Calculated properties

[RPBE//rev-vdW-DF2] CCHCHCHC* → CHCHCHC* + C* on O-precovered Ru(0001) (9.8 O/nm²), supercell area of 1.02 nm² (remark: the barrier may be too low, as DFT didn't follow the whole path): Ea from the adsorbed reactant = 3.08 eV, transition-state energy relative to the separately adsorbed products = 1.17 eV, coverage-induced shift of the transition-state energy from its clean-surface value, both relative to the gas phase = 3.07 eV
[optB88-vdW//rev-vdW-DF2] reaction Mo(cyclo[C(CH2)CHCHCHCHCH])(PhMe)* → Mo(PhMe)* + cyclo[C(CH2)CHCHCHCHCH]* on Mo(110) (remark: the same calculation in rev-vdW-DF2 missed its lab check; the saddle has no imaginary mode on a rigid slab; the barrier may be far too high, as the path may not begin at the reactant's lowest pose): Ea from the adsorbed reactant = 1.26 eV